DFT results

HISS + transition-state theory with r2SCAN prefactors gives H_i in amorphous InGaZnO4 with a low mass density of 5.24 g/cm³ (sample-averaged) (remark: a learned potential made the glass; the activation energy is too high, to judge by measurements) a log10 of the defect's diffusivity in cm²/s (charge +1, at 100 °C) of -19.4, a log10 of the defect's diffusivity in cm²/s (charge +1, at 200 °C) of -15.6, a log10 of the defect's diffusivity in cm²/s (charge +1, at 300 °C) of -13.1 and a log10 of the defect's diffusivity in cm²/s (charge +1, at 400 °C) of -11.4.